Computed values

Q: What does B2GP-PLYP-D3(BJ)//ωB97X-D3(BJ) give for the gas-phase dissociative ionization e⁻ + InMe3(OMe2) → InMe3⁺ + Me2O + 2 e⁻ (remark: not checked against measurements)?
A: The E_th (thermochemical, 0 K) is 8.51 eV.

Q: What does ωB97M-V//ωB97X-D3(BJ) give for the reaction BH2(NH3)(g) + e⁻ → BH(NH3)⁻(g, weakly bound fragment complex) + H(g) (remark: not checked against measurements)?
A: The E_th (thermochemical, 0 K) is 4.32 eV.